Calculated properties

With r²SCAN+U, we obtain for orthorhombic TaVO4 (Cmmm, No. 65) a net magnetic moment μ of 0.00 μ_B/atom.